Computed values

Compound & Case & Method & Remark & Zn 1s BE shift (initial state only) vs. mean Zn BE of the defect-free film [eV] & Change in the atom's initial-state Zn 1s binding energy on introducing the defect [eV] \\
\hline
amorphous phase of InGaZnO$_{4}$ (3 K/ps quench) & Zn atom (bonded to 4 O; 3.95 Å from the defect) at an O vacancy (charge 0; the missing O was bonded to 2 In, 1 Ga and 1 Zn; nearest metals Ga at 1.5 Å, Zn at 1.8 Å, In at 2.0 Å, In at 2.5 Å and Zn at 3.3 Å) & DFT (r2SCAN) & not checked against measurements; a learned potential made the glass; with the core hole its sign may differ & 0.33 & -0.15 \\